Simulation summary

PBEsol ΔSCF on r²SCAN+rVV10 geometries gives a Si atom (in ClSi; bonded to Cl, and to 3 Pd of the surface) of reacted Si2Cl6 (split into Cl3Si (on Pd), 2 × Cl (on Pd) and ClSi (on Pd)) on bare Pd(111) (coverage 0.95 per nm²) (remark: its lab check passed, but had no case like this; other products may be lower) a BE(Si 2p3/2) relative to the Fermi edge with single-line experimental calibration of 100.11 eV. PBEsol ΔSCF on r²SCAN+rVV10 geometries predicts that a Si atom (bonded to 2 F, and to O of the surface) of intact adsorbed SiF2 on α-cristobalite SiO2(101) with 2.4 OSiMe3 and 2.4 OH per nm² (coverage 0.61 per nm²) (remark: its lab check passed, but had no case like this; one of several forms of this termination; at best metastable, as a reacted form is lower) has an EB(Si 2p3/2) (adsorbate-free surface E_vac = 0, calibrated to one experimental line) of 107.40 eV and a Si 2p3/2 core-level shift with respect to the substrate line of -0.19 eV. PBEsol ΔSCF on r²SCAN+rVV10 geometries predicts that a surface Si atom (bonded to Si and 2 Ge, and to O of the adsorbate; 0.6 Å below the adsorbate-free surface's top heavy atom) beside reacted AlMe2(OiPr) (split into C4H10AlO (on Ge and Si) and CH3 (on Si)) on buckled-dimer Si₀.₅Ge₀.₅(100)p(2×2) surface without adsorbates (surface coverage 0.82 nm⁻²) (remark: its lab check passed, but had no case like this; one random arrangement of the alloy; other products may be lower) has an EB(Si 2p3/2) (adsorbate-free surface E_vac = 0, calibrated to one experimental line) of 105.11 eV and a Si 2p3/2 core-level shift with respect to the substrate line of 0.82 eV. HSE06 ΔSCF on r²SCAN+rVV10 geometries gives a Si atom (bonded to 3 H and Si; 2.7 Å above the adsorbate-free surface's top heavy atom) of intact adsorbed Si2H6 on fluorinated m-HfO₂(001) with 7.6 bridging F/nm² (surface coverage 0.95 nm⁻²) (remark: its lab check passed, but had no case like this; one of several forms of this termination; the surface is metastable, as it has a lower form) an EB(Si 2p3/2) (adsorbate-free surface E_vac = 0, calibrated to one experimental line) of 106.09 eV. RPBE ΔSCF on r²SCAN+rVV10 geometries predicts that a surface Si atom (bonded to 2 Si and 4 Ti, and to B of the adsorbate; level with the adsorbate-free surface's top heavy atom) beside intact adsorbed BH3 on TiSi₂(001) (Strukturbericht C54, clean surface) (surface coverage 0.64 nm⁻²) (remark: its lab check passed, but had no case like this; the thin slab distorts; the surface is metastable, as it has a lower form; a bond of the surface opens) has a BE(Si 2p3/2) relative to the Fermi edge with single-line experimental calibration of 99.10 eV and a Si 2p3/2 core-level shift with respect to the substrate line of 0.02 eV. r²SCAN ΔSCF on r²SCAN+rVV10 geometries gives a Si atom (in Cl5Si2; bonded to 3 Cl and Si) of the adsorbed product of the step S-H* + Si2Cl6 → S-Si(SiCl3)Cl2* + HCl (SiCl3 = trichlorosilyl) on zinc-blende ZnS(110), with one H2S for each top Zn, a third of them split into SH and H (coverage 0.82 per nm²) (remark: its lab check passed, but had no case like this; the surface is metastable, as it has a lower form; the product may have lower forms) an EB(Si 2p3/2) (adsorbate-free surface E_vac = 0, calibrated to one experimental line) of 107.74 eV. r²SCAN ΔSCF on r²SCAN+rVV10 geometries predicts that a surface Si atom (bonded to 4 Ni and Si, and to I of the adsorbate; level with the adsorbate-free surface's top heavy atom) beside intact adsorbed SiI4 on bare NiSi(010), in the setting Pnma, whose b is the shortest axis (coverage 0.89 per nm²) (remark: its lab check passed, but had no case like this; the thin slab distorts; the surface is metastable, as it has a lower form; partly dissociated, with a bond stretched by over 18%; at best metastable, as a reacted form is lower) has a BE(Si 2p3/2) relative to the Fermi edge with single-line experimental calibration of 99.74 eV, a Si 2p3/2 core-level shift with respect to the substrate line of 0.17 eV, an initial-state part of BE(Si 2p3/2) − BE(substrate Si 2p3/2) of 0.24 eV and a final-state term of ΔEB(Si 2p3/2) relative to the substrate peak of -0.07 eV. PBEsol ΔSCF on r²SCAN+rVV10 geometries gives a Si atom (in SiH2; bonded to 2 H, and to O and Ge of the surface) of reacted Si2H6 (split into H3OSi (with OH from the slab, on Ge) and H4Si (with no bond to the surface)) on dimerized Ge(100) (2×1) fully covered by OH/H pairs, one per dimer, with the OH groups in line along one side of the row (surface coverage 0.78 nm⁻²) (remark: its lab check passed, but had no case like this; other products may be lower) an EB(Si 2p3/2) (adsorbate-free surface E_vac = 0, calibrated to one experimental line) of 105.54 eV. PBEsol ΔSCF on r²SCAN+rVV10 geometries predicts that a surface Si atom (bonded to 3 Si, and to C of the adsorbate; 0.3 Å below the adsorbate-free surface's top heavy atom) beside intact adsorbed Pt(MeCp)Me3 on bare (100)-oriented silicon surface with asymmetric dimers in a primitive (2×2) pattern (surface coverage 0.85 nm⁻²) (remark: its lab check passed, but had no case like this; partly dissociated, with a bond stretched by over 18%; at best metastable, as a reacted form is lower) has an EB(Si 2p3/2) (adsorbate-free surface E_vac = 0, calibrated to one experimental line) of 104.53 eV and a Si 2p3/2 core-level shift with respect to the substrate line of 0.19 eV. RPBE ΔSCF on r²SCAN+rVV10 geometries gives a Si atom (in F3Si; bonded to 3 F, and to Ta of the surface) of reacted SiF4 (split into F3Si (on Ta) and F (on Ta)) on uncovered (110) face of tantalum (surface coverage 0.81 nm⁻²) (remark: its lab check passed, but had no case like this; other products may be lower) a BE(Si 2p3/2) relative to the Fermi edge with single-line experimental calibration of 101.69 eV. r²SCAN ΔSCF on r²SCAN+rVV10 geometries predicts that a Si atom (in C4H13N2Si; bonded to H and 2 N, and to N of the surface) of the adsorbed product of the step N-H* + SiH(NMe2)3 → N-SiH(NMe2)2* + HNMe2 on TiN(111) slab capped by a complete layer of NH in place of the next N plane (surface coverage 1.08 nm⁻²) (remark: its lab check passed, but had no case like this; an idealized termination; the product may have lower forms; the hole is probably overscreened in this small cell) has a BE(Si 2p3/2) relative to the Fermi edge with single-line experimental calibration of 101.54 eV. PBEsol ΔSCF on r²SCAN+rVV10 geometries gives a surface Si atom (bonded to 3 N, and to Br of the adsorbate; 0.4 Å above the adsorbate-free surface's top heavy atom) beside reacted HBr (split into Br (on Si) and H (on N)) on bare (101̄0) β-Si₃N₄ (surface coverage 0.76 nm⁻²) (remark: its lab check passed, but had no case like this; other products may be lower) an EB(Si 2p3/2) (adsorbate-free surface E_vac = 0, calibrated to one experimental line) of 107.87 eV and a Si 2p3/2 core-level shift with respect to the substrate line of 0.60 eV. r²SCAN ΔSCF on r²SCAN+rVV10 geometries predicts that a Si atom (in C8H23N2Si; bonded to 2 H and 2 N, and to O of the surface) of reacted SiH2(NEt2)2 (turned into C8H23N2Si (with H from the slab, on Ga and O)) on InGaZnO₄ (amorphous, 6.9 surface OH per nm²) (surface coverage 0.43 nm⁻²) (remark: its lab check passed, but had no case like this; one small patch, and a learned potential made the glass; the surface is metastable, as it has a lower form; other products may be lower) has an EB(Si 2p3/2) (adsorbate-free surface E_vac = 0, calibrated to one experimental line) of 106.11 eV. r²SCAN ΔSCF on r²SCAN+rVV10 geometries predicts that a Si atom (bonded to 2 H and 2 N, and to O of the surface) of intact adsorbed SiH2(NHtBu)2 on clean (1̄11)-oriented monoclinic ZrO₂ surface (surface coverage 0.75 nm⁻²) (remark: its lab check passed, but had no case like this) has an EB(Si 2p3/2) (adsorbate-free surface E_vac = 0, calibrated to one experimental line) of 106.55 eV. RPBE ΔSCF on r²SCAN+rVV10 geometries gives a Si atom (in C3H9Si; bonded to 3 C, and to Pt of the surface) of reacted SiHMe3 (split into C3H9Si (on Pt) and H (on Pt)) on bare Pt(111) (coverage 0.94 per nm²) (remark: its lab check passed, but had no case like this; other products may be lower) a BE(Si 2p3/2) relative to the Fermi edge with single-line experimental calibration of 99.19 eV. RPBE ΔSCF on r²SCAN+rVV10 geometries gives a surface Si atom (bonded to 3 Co and 2 Si, and to Cl of the adsorbate; level with the adsorbate-free surface's top heavy atom; one of 2 alike) beside intact adsorbed GaCl3 on clean CoSi₂(111) with the surface stacking sequence Si/Co/Si (surface coverage 0.91 nm⁻²) (remark: its lab check passed, but had no case like this; partly dissociated, with a bond stretched by over 18%; at best metastable, as a reacted form is lower) a BE(Si 2p3/2) relative to the Fermi edge with single-line experimental calibration of 99.76 eV and a Si 2p3/2 core-level shift with respect to the substrate line of 0.26 eV. HSE06 ΔSCF on r²SCAN+rVV10 geometries gives a Si atom (in SiH3; bonded to 3 H, and to O of the surface) of reacted SiH4 (split into SiH3 (on O) and H (on Ga)) on bare β-Ga2O3(010) (coverage 0.73 per nm²) (remark: its lab check passed, but had no case like this; the surface is metastable, as it has a lower form; other products may be lower) an EB(Si 2p3/2) (adsorbate-free surface E_vac = 0, calibrated to one experimental line) of 107.18 eV. PBEsol ΔSCF on r²SCAN+rVV10 geometries predicts that a Si atom (in SiH3; bonded to 3 H, and to 3 Co of the surface) of the adsorbed product of the step SiH3(NiPr2) → SiH3* + NiPr2* on uncovered (0001) face of cobalt (surface coverage 1.19 nm⁻²) (remark: its lab check passed, but had no case like this; the product may have lower forms) has a BE(Si 2p3/2) relative to the Fermi edge with single-line experimental calibration of 99.75 eV. PBEsol ΔSCF on r²SCAN+rVV10 geometries gives a Si atom (in SiH; bonded to H, and to 3 W of the surface) of the adsorbed product of the step SiH3(NiPr2) → SiH3* + NiPr2* on bare W(110) (coverage 0.88 per nm²) (remark: its lab check passed, but had no case like this; the product may have lower forms) a BE(Si 2p3/2) relative to the Fermi edge with single-line experimental calibration of 99.83 eV. HSE06 ΔSCF on r²SCAN+rVV10 geometries gives a Si atom (in H8NSi3; bonded to 3 H and N, and to Cu of the surface) of reacted trisilylamine (split into H8NSi3 (on Cu and O) and H (on Cu)) on clean Cu₂O(111) (surface coverage 0.81 nm⁻²) (remark: its lab check passed, but had no case like this; another termination may be more stable; the surface is metastable, as it has a lower form; other products may be lower) an EB(Si 2p3/2) (adsorbate-free surface E_vac = 0, calibrated to one experimental line) of 106.84 eV. PBEsol ΔSCF on r²SCAN+rVV10 geometries predicts that a Si atom (bonded to 2 H and 2 N, and to 2 Mo of the surface) of intact adsorbed SiH2(NMe2)2 on bare Mo(110) (coverage 0.89 per nm²) (remark: its lab check passed, but had no case like this) has a BE(Si 2p3/2) relative to the Fermi edge with single-line experimental calibration of 100.54 eV. HSE06 ΔSCF on r²SCAN+rVV10 geometries gives a Si atom (bonded to 3 H and N) of intact adsorbed SiH3(NiPr2) on bare anatase TiO2(101) (coverage 0.86 per nm²) (remark: its lab check passed, but had no case like this) an EB(Si 2p3/2) (adsorbate-free surface E_vac = 0, calibrated to one experimental line) of 106.36 eV. r²SCAN ΔSCF on r²SCAN+rVV10 geometries gives a Si atom (in C3H9Si; bonded to 3 C, and to O of the surface) of reacted SiMe3Cl (split into C3H9Si (on O) and Cl (on Al)) on bare amorphous Al2O3 (coverage 0.90 per nm²) (remark: its lab check passed, but had no case like this; one small patch, and a learned potential made the glass; other products may be lower) an EB(Si 2p3/2) (adsorbate-free surface E_vac = 0, calibrated to one experimental line) of 106.65 eV. RPBE ΔSCF on r²SCAN+rVV10 geometries gives a Si atom (in C4H12N2Si; bonded to 2 N, and to O and Ir of the surface) of reacted SiH2(NMe2)2 (split into C4H12N2Si (on Ir and O), H (on O) and H (on Ir)) on Ir(111), with a quarter layer of O in fcc hollows (2×2) (coverage 0.98 per nm²) (remark: its lab check passed, but had no case like this; other products may be lower) a BE(Si 2p3/2) relative to the Fermi edge with single-line experimental calibration of 100.82 eV. HSE06 ΔSCF on r²SCAN+rVV10 geometries gives a Si atom (in ClH2Si; bonded to 2 H and Cl, and to F of the surface) of reacted SiH2Cl2 (split into ClH2Si (on Al and F) and Cl (on Al)) on (0001) surface of AlN with three fluorine atoms for every four outermost aluminum atoms (surface coverage 1.00 nm⁻²) (remark: its lab check passed, but had no case like this; the slab has an unscreened polarization field; the slab's own field lowers the top's lines by roughly 0.55 eV against the substrate's; other products may be lower) an EB(Si 2p3/2) (adsorbate-free surface E_vac = 0, calibrated to one experimental line) of 109.92 eV.